DFT results

[r2SCAN+U, with HSE06's ε∞] Fe₁₅O₁₆ (#1): ε(0) = 17.4